Calculated properties

Crystal & Space group & System & Theory & Remark & Maximum zone-center phonon frequency (no LO-TO splitting) [cm^-1] \\
\hline
RePt & Pmma & - & PET-OMAD-S (machine-learned potential) & without LO-TO splitting & 181 \\
CsCl-type RuSi & - & - & PET-OMat-S (machine-learned potential) & without LO-TO splitting & 230 \\
Ge3 Na1 & No. 221 & - & PBE+D3(BJ) & without LO-TO splitting & 235 \\
SbGa3P4 & I-42m & - & PBEsol & without LO-TO splitting & 356 \\
Ga1 Li2 Pt1 & No. 216 & - & PBEsol & without LO-TO splitting & 434 \\
L10 PtZn & P4/mmm & at 2.5 GPa & PBEsol & without LO-TO splitting & 213 \\
TiCuAl2 & P4/mmm & - & PBEsol & without LO-TO splitting & 382 \\
Ge1 Si2 Sn1 & No. 25 & - & PET-OMAD-S (machine-learned potential) & without LO-TO splitting & 448 \\